First-principles data

- α-AlF3(01-12), six-coordinated site, reaction AlBr2* + F* → Al vacancy + AlFBr2(g) at a top Al atom (originally bonded to 6 F), simulation cell with a 1.92 nm² cross-section parallel to the surface: r2SCAN+rVV10 (remark: not checked against measurements; a state may be metastable) energy cost of releasing the etch product from the surface into the gas phase 4.92 eV
- bare Cu2O(111), C atom (bonded to O and Mo; one of 4 alike) of intact adsorbed Mo(CO)6, coverage 0.81 per nm²: HSE06 ΔSCF on r2SCAN+rVV10 geometries (remark: its lab check passed, but had no case like this; another termination may be more stable; the surface is metastable, as it has a lower form; partly dissociated, with a bond stretched by over 18%; includes a rearrangement of the slab; a bond of the surface opens; less sure, as electrons probably drifted into a level that the hole pulls down) BE(C 1s) relative to E_vac of the surface prior to adsorption (single-line experimental calibration) 292.54 eV
- regular Si atom (as a self-trapping site) near the interface of HfO2/nitrided SiO2 on Si(001), 1.2 Å into the amorphous SiO2 from interface 2, the first interface of SiO2 with HfO2, at a site bonded to 4 O, Fermi level at the VBM of Si: HSE (remark: one site in one model; not checked against measurements) E_f(q = 0) relative to the neutral as-built site 0.00 eV
- alpha-quartz GeO2, complex formed by germanium-site silicon and germanium-site aluminum (Si_Ge–Al_Ge), charge 0, spin 1/2, about C1 symmetry, nucleus: O with 1 Al at 1.72 Å and 1 Ge at 1.72 Å, 2.68 Å from the atom with the most spin: HSE (remark: HSE06, which gave the structure, may spread the hole too far) p-orbital spin population in the atom's PAW sphere 0.103 electrons
- gas-phase metathesis reaction Co(C5H7O2)2 + BCl3 ⟶ Co(C5H7O2)Cl + BCl2OC(CH3)(CHC(CH3)(O)), acac: acetylacetonate: PW6B95-D3(BJ)//ωB97X-D3(BJ) (remark: not checked against measurements) molar reaction enthalpy ΔrH at T = 298 K -57.3 kJ/mol
- electron-attachment-induced fragmentation of vapor-phase TiCl3(NSi2H6) into TiCl2(NSi2H6)⁻ and neutral Cl: CCSD(T)//ωB97X-D3(BJ) (remark: not checked against measurements; some of this molecule's thresholds have a large triples correction) thermochemical threshold Eth(0 K) 2.48 eV
- O vacancy with added N near the interface of SiO2 on the polar faces of 4H-SiC, depth 0.7 Å in a-SiO2 from interface 2, on C-face 4H-SiC (000-1): HSE (remark: one site in one model; not checked against measurements) binding energy with respect to atomic N (positive = exothermic binding), q = +1 → +1 5.74 eV, binding energy with respect to atomic N (positive = exothermic binding), q = 0 → 0 4.42 eV, binding energy with respect to atomic N (positive = exothermic binding), q = -1 → -1 6.33 eV, BE vs. free N atom (EF at 4H-SiC VB edge, positive = bound) 5.08 eV, energy cost of removing the bound N as a free atom with EF at mid-gap of 4H-SiC 4.42 eV, nitrogen binding energy referenced to the isolated atom in the n-type limit (Fermi energy at the CBM of 4H-SiC, positive if favorable) 5.49 eV
- indium gallium oxide (amorphous, 1 In per 5 Ga), O atom (bonded to 4 Ga; 3.53 Å from the defect) at interstitial H (charge +1; as a hydroxyl; nearest metals Ga at 2.3 Å, Ga at 2.6 Å, Ga at 2.8 Å, Ga at 2.8 Å and Ga at 2.8 Å): LAK on r2SCAN geometries (remark: such values missed their lab check; a learned potential made the glass) NQCC C_Q for ¹⁷O -4.44 MHz